Task: estimate the r²SCAN on r²SCAN+rVV10 geometries result for a polar o-phase (Pca21) Hf0.5Zr0.5O2 (010) film with 6 layers of metal ions and vacuum on both sides (polar axis c, Hf and Zr in alternate planes, 2×1 cell, bare, doped with 1 Ge for Hf per 53 Å² cell, dopants in the second cation layer) (remark: the same calculation in r2SCAN+rVV10 missed its lab check).
Answer: segregation energy of Ge from the film's middle, negative if favorable -0.460 eV per Ge